[DFT (LDA)] CsCl-type ruthenium monosilicide (remark: doubtful: it includes the strain energy of another functional's geometry): relative energy vs. the P213 polymorph = -8.70 meV per atom
[DFT (PBE)] cobalt monosilicide (CoSi) (P6_3/mmc), initialized in the NiAs-type phase (remark: doubtful: it includes the strain energy of another functional's geometry): relative energy vs. the P213 polymorph = 251.5 meV per atom
[DFT (PBEsol)] low cristobalite (silicon dioxide): relative energy vs. the P213 polymorph = -2.50 meV per atom